Computed values

PBEsol run on FeCoCd (space group P3m1), at the lattice parameters of FeCoIn finished: N(E) within ~0.2 eV of EF = 1.104 states/eV per atom, spin polarisation in the vicinity of the Fermi level = -65.12 %, maximum atom-resolved spin moment = 2.652 μ_B
r2SCAN+rVV10 run on V5Ge (space group P-62m) finished: N(E) within ~0.2 eV of EF = 1.047 states/eV per atom
r2SCAN-L run on Sc3Ir2Zn (space group P4/mmm), on the lattice of Sc3Co2Zn finished: N(E) within ~0.2 eV of EF = 0.330 states/eV per atom
HSE06 run on HfZr3Sb2P2 (space group P3m1), biaxial ε∥ = -0.5%, (10-10) plane finished: N(E) within ~0.2 eV of EF = 0.187 states/eV per atom, E_strain = 0.693 meV atom⁻¹, avg. in-plane stress (+ = tension) = -1.096 GPa
BEEF-vdW run on Sr3Ga2As4 (space group C2/m), uniaxial strain ∥ [010]: -0.5% finished: N(E) within ~0.2 eV of EF = 0.079 states/eV per atom
PBEsol run on KNp2S6 (space group Immm) finished: N(E) within ~0.2 eV of EF = 1.355 states/eV per atom, spin polarisation in the vicinity of the Fermi level = 99.93 %, maximum atom-resolved spin moment = 3.479 μ_B
OFR2 run on NaUO4 (space group R-3m), +3.6% biaxial strain in (0001), no Poisson relaxation finished: N(E) within ~0.2 eV of EF = 0.459 states/eV per atom, E_strain = 31.75 meV atom⁻¹, avg. in-plane stress (+ = tension) = 9.997 GPa
OFR2 run on HfTi4MoSi4 (space group P4/m), +2.4% strain along [110], no Poisson relaxation finished: N(E) within ~0.2 eV of EF = 0.477 states/eV per atom